Calculated properties

- Ba$_4$AsSe$_3$ (space group I4/mmm): r²SCAN+rVV10 formation enthalpy -2.02 eV per atom